DFT results

Task: estimate the GFN1-xTB (tight binding) result for Bi3AsSe6 (R3m, No. 160).
Answer: atomic volume 24.7 A^3/atom

Task: estimate the r2SCAN+rVV10 result for VIr (I41/amd, No. 141).
Answer: calculated band gap 0.00 eV

Task: estimate the HSE result for MgCd2Zn4O7 (Cm) (+1% biaxial strain in the (001) plane).
Answer: atomic volume 10.8 A^3/atom

Task: estimate the r²SCAN result for AlAsO4 (Fd-3m).
Answer: CBM effective mass 0.37 m0

Task: estimate the GGA-PBEsol result for SrYAgSe3 (Cmcm, No. 63).
Answer: orientationally averaged effective hole mass (harmonic average) 0.363 m0, G_Hill 15.90 GPa, VRH Young's modulus 43.16 GPa, Hill-averaged Poisson ratio 0.357 and longitudinal wave velocity of the polycrystalline aggregate 3.496 km s⁻¹

Task: estimate the r²SCAN result for Mo2AlSb3 (P-4m2, No. 115).
Answer: enthalpy of formation 0.04 eV/atom

Task: estimate the LDA result for K2SrMgBi2 (P-4m2, No. 115).
Answer: enthalpy of formation -0.66 eV/atom

Q: What does r2SCAN50 give for ordered Rb0.25K0.25Na0.5Mg0.25Zn0.75P (Cm, No. 8)?
A: The calculated band gap is 3.53 eV.

Q: What does v2-sregTM give for Li2BaTiO4 (I-42m, No. 121)?
A: The calculated band gap is 4.55 eV.

Task: estimate the r²SCAN result for CoNiGeSi (Pmc21, No. 26) (on the lattice of PdNiGeSi).
Answer: EPC constant λ 0.376 and average distance an electron travels between collisions at 300 K 4.620 nm

Q: What does MACE-MPA-0+D3(BJ) (machine-learned potential) give for AlIn3GeO8 (Cm, No. 8)?
A: The bulk modulus B_0 is 105 GPa.

Q: What does HSE06+D3(BJ) give for AgAu3TeSe (Cm) (remark: doubtful: it includes the strain energy of another functional's geometry)?
A: The enthalpy of formation is 0.06 eV/atom.